Computed values

tetragonal praseodymium iridium phosphide PrIrP (I4$_{1}$md) by r2SCAN → EFG tensor eigenvalue V$_{zz}$ for Ir 39.1 ×10²¹ V/m², EFG asymmetry parameter η at the Ir site 0.17, abs(C$_{Q}$) for Ir 772 MHz, position of the highest-frequency peak in the iridium NQR spectrum 388 MHz, EFG asymmetry parameter η at the P site 0.18
rhombohedral Hf-Au-Zn compound HfAu$_{4}$Zn$_{2}$ (R$\bar{3}$m) by r2SCAN → EFG tensor eigenvalue V$_{zz}$ for Hf -15.5 ×10²¹ V/m², abs(C$_{Q}$) for Hf 1265 MHz, position of the highest-frequency peak in the hafnium NQR spectrum 271 MHz
rhombohedral magnesium iridium silicide MgIr$_{3}$Si$_{7}$ (R$\bar{3}$c) by r2SCAN → EFG tensor eigenvalue V$_{zz}$ for Ir 4.02 ×10²¹ V/m², EFG asymmetry parameter η at the Ir site 0.11
tetragonal lanthanum rhodium gold antimonide La$_{2}$Rh$_{3}$AuSb$_{4}$ (P$\bar{4}$m2) by r2SCAN → EFG tensor eigenvalue V$_{zz}$ for Au -7.64 ×10²¹ V/m², EFG asymmetry parameter η at the Au site 0.00
monoclinic indium iridium selenide InIrSe$_{3}$ (C2/m) by r2SCAN+rVV10 → EFG tensor eigenvalue V$_{zz}$ for Ir -11.9 ×10²¹ V/m², EFG asymmetry parameter η at the Ir site 0.67, abs(C$_{Q}$) for Ir 235 MHz, position of the highest-frequency peak in the iridium NQR spectrum 126 MHz
tetragonal Ba-Pt-Zn compound BaPt$_{2}$Zn$_{9}$ (I4$_{1}$/amd) by r2SCAN → EFG tensor eigenvalue V$_{zz}$ for Pt 17.1 ×10²¹ V/m², EFG asymmetry parameter η at the Pt site 0.29
tetragonal calcium gold arsenide Ca$_{8}$AuAs$_{5}$ (I$\bar{4}$) by r2SCAN+rVV10 → EFG tensor eigenvalue V$_{zz}$ for Au -3.71 ×10²¹ V/m², EFG asymmetry parameter η at the Au site 0.00, abs(C$_{Q}$) for Au 49.0 MHz, position of the highest-frequency peak in the gold NQR spectrum 24.5 MHz
rhombohedral Sc-Co-Ni-Au compound Sc$_{4}$CoNi$_{2}$Au (R$\bar{3}$m) by r2SCAN → EFG tensor eigenvalue V$_{zz}$ for Ni 0.11 ×10²¹ V/m²